DFT results

Q: What does r2SCAN give for the (100) surface of KMo4O6 in P4/mbm?
A: The WF is 5.0 eV.